{"formula": "SiH4 adsorbed on freestanding graphene", "case": "associative (non-dissociative) adsorption at 0.77 nm⁻²", "xc": "r2SCAN+rVV10", "shortest nonbonded distance from adsorbate Si to surface C [Å]": 3.43, "largest change in Si-H bond length on adsorption [Å]": 0.002}